* otherwise H-covered Si(001)-2×1, with one Sn atom in the nearest like top site that isn't bonded to the site, reaction Cl* + H* → HCl(g) (recombinative desorption) at the two atoms of one dimer (Si-Cl and Si-H), 2.36 nm² cell: rev-vdW-DF2//r2SCAN+rVV10 (remark: r2SCAN+rVV10 missed its lab check on barriers; no saddle was found) activation barrier 2.81 eV
* two-atom system of uncharged Y and Lu in free space, CM-frame energies, classical scattering off the repulsive wall of the lowest electronic state found: scalar-relativistic CCSD(T) (remark: not checked against measurements) momentum-transfer cross section (at 100 eV) 5.01 Å², momentum-transfer cross section (at 300 eV) 3.20 Å², momentum-transfer cross section (at 1000 eV) 1.81 Å²
* (2×2)-O_hcp/Ru(0001) at θ_O = 0.25, Mo atom (in C6H6Mo; bonded to 6 C, and to O and 3 Ru of the surface) of reacted Mo(C6H6)2 (split into C6H6Mo (on O and Ru) and C6H6 (with no bond to the surface)), θ = 0.99 nm⁻²: r2SCAN ΔSCF on r2SCAN+rVV10 geometries (remark: its lab check passed, but had no case like this; its calibration, in a metal, may not carry over; other products may be lower; less sure for a transition metal in a compound) core-level Mo 3d5/2 binding energy (from the Fermi level, calibrated to one measured line) 228.01 eV
* V_Si near the interface of Si0.75Ge0.25 grown pseudomorphically on Si(001), d = 3.4 Å from interface 1 into Si0.75Ge0.25, NN: 4 Si: HSE06 (remark: one site in one model) net spin moment (charge state +2) 0.00 μB, shortest distance across the vacancy, Si-Si (charge state +2) 3.54 Å
* amorphous In-Ga oxide (In:Ga = 1:2), O atom (bonded to 1 In and 2 Ga at 1.88 to 2.06 Å), defect-free, quenched sample 1: HSE06 on r2SCAN geometries (remark: such values missed their lab check; a learned potential made the glass) quadrupole coupling C_Q of ¹⁷O 4.30 MHz
* a-Si2N2O with NH2, OH and NH surface densities of 1.7, 3.4 and 3.4 nm⁻², tricarbonyl(trimethylenemethane)ruthenium adsorbed on a full inhibitor layer of (dimethylamino)trimethylsilane (bound by SiMe3(NMe2) + H* → SiC3H9* + C2H7N; 2.5 per nm²), A = 1.18 nm² per cell: transition-state theory on optB88-vdW//r2SCAN+rVV10 (remark: not checked against measurements; one patch of a glass that a learned potential made; the slab has a lower form; with estimated vibrations) log10 of the rate constant of molecular desorption in s⁻¹ (150 °C) 11.7, log10 of the rate constant of molecular desorption in s⁻¹ (250 °C) 12.8
* gas-phase reaction [Ag(NH2)]2 → 2 Ag(NH2): a collision-limit estimate on PBE0-D3(BJ) (remark: not checked against measurements) log10 of an upper bound on the high-pressure rate constant in s⁻¹ (200 °C) -1.5, log10 of an upper bound on the high-pressure rate constant in s⁻¹ (300 °C) 1.9, log10 of an upper bound on the high-pressure rate constant in s⁻¹ (400 °C) 4.2
* single In adatom on monolayer h-BN, not reacted with the substrate: HSE06+D3(BJ)//r2SCAN+rVV10 (remark: the same calculation in r2SCAN+rVV10 missed its lab check) binding energy against the free atom (positive if bound) 0.42 eV
* low-density a-InGaZnO4 (ρ = 5.53 g/cm³), In atom (bonded to 5 O; 3.85 Å from the defect) at interstitial H (charge +1; as a hydroxyl; nearest metals Zn at 2.6 Å, In at 2.7 Å, In at 2.8 Å, Ga at 3.2 Å and Ga at 3.2 Å): LAK on r2SCAN geometries (remark: such values missed their lab check, which had only other elements; a learned potential made the glass; includes a lasting rearrangement of the glass) quadrupole coupling C_Q of ¹¹⁵In -124 MHz
* beta-Si3N4, iron interstitial (Fe_i), charge -2, spin 1, about Cs symmetry, nucleus: Si with 4 N at 1.80 to 1.82 Å and 1 Fe at 2.42 Å, 2.42 Å from the atom with the most spin: PBEsol on HSE06 geometries net spin on the atom (in its Voronoi cell) -0.030 electrons
* one Ne atom on free-standing pristine monolayer 1T-HfS2: rev-vdW-DF2 on r2SCAN+rVV10 geometries (remark: r2SCAN+rVV10 missed its lab check on the few such cases measured; bonds of the sheet break open; may not be converged; partly strain, at r2SCAN+rVV10's lattice constant) energy relative to the free gas (at the transition state for passing through) 4.06 eV, barrier to pass through the sheet from its physisorption well 4.10 eV
* α-cristobalite SiO2(101) with 4.9 single silanols per nm², etch step (*O)3Si(CH3) + HF(g) → (*O)3SiF + CH4(g) (HF replacing CH3), 1.63 nm² cell: transition-state theory on HSE06-D3(BJ)//r2SCAN+rVV10 with a ωB97M-V cluster correction (remark: r2SCAN+rVV10 missed its lab check on barriers) log10 of the rate of crossing the barrier in s⁻¹ (from the gas at 1 Torr, per free site, 25 °C) -25.7, log10 of the rate of crossing the barrier in s⁻¹ (from the gas at 1 Torr, per free site, 250 °C) -13.7, log10 of the rate of crossing the barrier in s⁻¹ (from the gas at 1 Torr, per free site, 600 °C) -7.2, log10 of the rate constant of crossing the barrier in s⁻¹ (from the adsorbed state, 25 °C) -24.7, log10 of the rate constant of crossing the barrier in s⁻¹ (from the adsorbed state, 250 °C) -8.7, log10 of the rate constant of crossing the barrier in s⁻¹ (from the adsorbed state, 600 °C) -0.2
* an isolated pair of neutral Fe and Pt atoms, lowest electronic state found, spin-unrestricted: scalar-relativistic ωB97M-V (remark: unlike r2SCAN's) net number of unpaired spins (0.5 Å apart) 0.00
* third transition state in the aqueous cleavage of the Si-N bond of SiF3-N(SiH3)2 (a cluster model of silicon nitride) by acid hydrolysis with H3O⁺, 3 further explicit waters, etchant at 1 mol/L, associative path; at this point: H transfer: ωB97M-V/SMD//B3LYP-D4 Si-N Wiberg bond order (bond to the leaving group) 0.61, intrinsic atomic orbital charge on the central Si 1.98 e, intrinsic atomic orbital charge on the leaving N -1.24 e
* Cu(111) (clean surface), reaction [C3H6Cl2Si]H* + RuO4 → [C3H6Cl2Si]ORuO2(OH)* at a full inhibitor layer of trichloro(propyl)silane (bound by Si(nPr)Cl3 → SiC3H7Cl2* + Cl*; 2.0 per nm²), 1.48 nm² slab cell, gas phase at 10 Pa: transition-state theory on rev-vdW-DF2//r2SCAN+rVV10 (remark: not checked against measurements; an unconfirmed saddle; with estimated vibrations) log10 of the rate constant of the reaction from the adsorbed state in s⁻¹ (250 °C) 1.5
* OH-covered Cu2O(100) (5.6 bridging OH per nm²), a model for native Cu oxide, bis(ethylcyclopentadienyl)ruthenium adsorbed on a full inhibitor layer of aniline (bound by aniline + OH* → C6H6N* + H2O; 4.2 per nm²), less one molecule per cell,, A = 1.43 nm² per cell: HSE06-D3(BJ)//r2SCAN+rVV10 (remark: not checked against measurements) molecular adsorption energy (negative if bound) -0.85 eV
* reaction of H3PO4(aq) with the silicon nitride model cage Si4(NH)6 that breaks the Si–N bond of SiH-NH at one corner (remaining corners terminated with H), 3 additional explicit water molecules, 1 M etchant, direct pathway without adduct formation: LC-ωPBE-D3(BJ)/SMD//B3LYP-D4 (remark: this method missed its lab check) Gibbs energy of the reactant complex relative to the separated reactants (25 °C) -15.1 kJ/mol, Gibbs energy of the transition state relative to the separated reactants (Si-O forms, Si-N breaks and 3 H transfers, 25 °C) -0.7 kJ/mol, Gibbs energy of the product complex relative to the separated reactants (25 °C) -124.2 kJ/mol
* bare (0001) surface of α-Al2O3, C atom (bonded to 3 H and Si; one of 3 alike) of intact adsorbed SiMe3(NMe2), θ = 0.73 nm⁻²: PBEsol ΔSCF on r2SCAN+rVV10 geometries (remark: not checked against measurements) core-level C 1s binding-energy shift (relative to C bonded to 3 H and Si in gaseous SiMe3(NMe2)) -0.32 eV
* amorphous ternary oxide containing indium and zinc in a mole ratio of 1 to 3, O atom (bonded to 1 In and 3 Zn at 1.96 to 2.10 Å), melt-quench model no. 3, without defects: r2SCAN with semicore states (remark: such values missed their lab check; a learned potential made the glass) quadrupole coupling C_Q of ¹⁷O 1.52 MHz
* c-Si, ruthenium interstitial (Ru_i), charge +1, spin 1/2, about D2d symmetry, nucleus: Si with 4 Si at 2.35 Å, 5.95 Å from the atom with the most spin, mean of 4 alike: r2SCAN on HSE06 geometries net spin on the atom (in its Voronoi cell) 0.007 electrons
* otherwise H-covered Si(110), reaction SiH2Cl2(g) → SiH2Cl* + Cl* (dissociative adsorption; SiH2Cl goes to the Ge atom and Cl to the Si atom) at two bonded surface atoms (bare Si and bare Ge), 1.25 nm² cell: transition-state theory on r2SCAN+rVV10 (remark: this method missed its lab check on barriers) log10 of the rate constant of crossing the barrier in s⁻¹ (from the adsorbed state, 800 °C) 10.8, log10 of the rate constant of crossing the barrier in s⁻¹ (from the adsorbed state, 1000 °C) 10.9
* amorphous In-Ga-Zn oxide (In:Ga:Zn = 3:1:2), In atom (with a share of the trapped electrons; neighbours O at 2.19, 2.19 and 2.23 Å; H at 2.33 Å; nearest metal In at 3.02 Å; 2.1 Å from the defect) at an O vacancy holding one H (charge -1; as H on metal; the missing O was bonded to 2 In, 1 Ga and 1 Zn; nearest metals Zn at 1.9 Å, Ga at 2.0 Å, In at 2.1 Å, In at 2.4 Å and Ga at 3.4 Å): LAK ΔSCF on r2SCAN geometries (remark: not checked against measurements; a learned potential made the glass; it may ionize in a larger cell; metals trap two of the electrons, and in HSE06 such forms are almost never as stable as charge +1; without the cell's charged background, about 0.2 eV higher per unit of positive charge) core-level In 3d binding-energy shift (relative to its element's mean in the defect-free film) -0.38 eV
* free-standing (111) slab of polar orthorhombic (Pca21) Hf0.5Zr0.5O2 with 2 cation layers, bare faces, alternately stacked Hf and Zr planes, polar direction parallel to c: one-shot HSE06 on r2SCAN+rVV10 orbitals and geometries (remark: this method missed its lab check; the k-mesh can miss a band edge) ionisation energy (from the bulk band edge, polarization's positive face) 7.61 eV, ionisation energy (from the bulk band edge, polarization's negative face) 8.37 eV
* transition state of the gas-phase silylation Al(CH3CH(CH3)O)(CH3)2 + Si2H6 → Al(CH3CH(CH3)O)(SiH3)(CH3) + SiH3CH3, singlet-state reaction: ωB97X-D3(BJ) Al-C distance (breaking bond) 2.09 Å, Al-C Mayer bond order (breaking bond) 0.58, Si-Si distance (breaking bond) 2.61 Å, Si-Si Mayer bond order (breaking bond) 0.58, Al-Si distance (forming bond) 2.51 Å, Al-Si Mayer bond order (forming bond) 0.45
* C interstitial at the asymmetric Σ23 (5 -14 3)/(-5 -13 6) grain boundary in bcc Mo (40.5° misorientation), position 61 in the MLIP stability order of 82 sites (most stable = 1), coverage of 0.66 solute atoms per nm²: r2SCAN + Landauer transport (remark: this method missed its lab check on pure metals' clean boundaries) specific resistance added to the clean boundary's 0.046 fΩ m², specific resistance 0.974 fΩ m², mean electron reflection probability (incident from the (5 -14 3) grain) 54.6 %, mean electron reflection probability (incident from the (-5 -13 6) grain) 53.9 %, Landauer conductance per area 0.5571 ×10¹⁵ S/m²
* beta-Ga2O3 (C2/m) containing 3.2×10²¹ thallium atoms per cubic centimeter in place of 8.33% of its gallium atoms, periodic supercell, dopant charge state q = 0, site next to 6 O, undoped r2SCAN cell parameters, site point group m, SOC not included: TASK on r2SCAN geometries (remark: not checked against measurements) shift of the valence band edge on doping (aligned at the host's cores) 0.000 eV, spectral weight kept by the valence band edge 74 %, share of the valence band edge on Tl 2.5 %, shift of the conduction band edge on doping (aligned at the host's cores) -0.495 eV, spectral weight kept by the conduction band edge 88 %, share of the conduction band edge on Tl 23 %
* aqueous equilibrium [Ti(OH)4(H2O)2] + H3P2O7⁻ + H⁺ ⇌ [TiO(H2P2O7)(H2O)3] + 2 H2O, ligand, in any protonation state: pyrophosphate: LC-ωPBE-D3(BJ)/SMD//B3LYP-D4 with no outer waters and a literature proton hydration energy (remark: not checked against measurements, and ωB97M-V/SMD's mean absolute error on binding constants is 8.1 log units) log10 of the equilibrium constant at 25 °C 20.7
* gas-phase reaction Hf(CH3O)3Cp + Si(OH)(CH3)(OSiH3)2 → Hf(OSi(CH3)(OSiH3)2)(CH3O)2Cp + CH3OH, second reactant: a molecular model of a silanol beside a methyl; surface modeled: a low-k organosilicate: transition-state theory with Eckart tunneling on ωB97M-V//ωB97X-D3(BJ) (remark: not checked against measurements; overstated, as the saddle lies below the reactants) log10 of the rate constant in cm³ molecule⁻¹ s⁻¹ (100 °C, high-pressure limit) -12.5, log10 of the rate constant in cm³ molecule⁻¹ s⁻¹ (200 °C, high-pressure limit) -13.8, log10 of the rate constant in cm³ molecule⁻¹ s⁻¹ (300 °C, high-pressure limit) -14.6, log10 of the rate constant in cm³ molecule⁻¹ s⁻¹ (400 °C, high-pressure limit) -15.2
* amorphous ternary oxide containing indium and zinc in a mole ratio of 1 to 1, interstitial H (charge 0; as H on metal; nearest metals Zn at 1.7 Å, In at 2.2 Å, Zn at 2.3 Å, In at 2.6 Å and Zn at 2.9 Å): HSE06 on r2SCAN geometries (remark: not checked against measurements; a learned potential made the glass; the structure isn't a minimum in HSE06; this form is never the stable one in HSE06) standard deviation of the whole ESR pattern from In, Ga and H hyperfine splittings 25.9 mT, standard deviation of the whole ESR pattern from In, Ga and H hyperfine splittings (without the nucleus that adds most) 17.2 mT, participation ratio of the spin (as a share of a cell of about 160 atoms) 0.045
* monoclinic ZrO2, nitrogen–vacancy complex (N_O–Vac_O), charge +1, on the O site with 3 Zr at 2.05 to 2.16 Å and the O site with 4 Zr at 2.15 to 2.27 Å, atom: N with 4 Zr at 2.08 to 2.30 Å and 1 O at 2.67 Å, part of the defect: HSE06 ΔSCF on r2SCAN geometries (remark: such values missed their lab check) core-level N 1s binding-energy shift (relative to N on O's site at charge -1) 0.84 eV
* wurtzite-type AlN with scandium substituted on 16.7% of the cation sites, stress-free, Al40Sc8N48 SQS supercell, one configuration: LDA (remark: the same calculation in r2SCAN+rVV10 missed its lab check) electromechanical coupling kt² 14.9 %
* layered hexagonal AlN co-doped with 25 cat% Ca and 12.5 cat% Ta, held flat, stress-free, Al30Ca12Ta6N48 SQS supercell, one configuration: PBEsol (remark: the same calculation in HSE06 missed its lab check) calculated band gap (counting any defect levels) 0.98 eV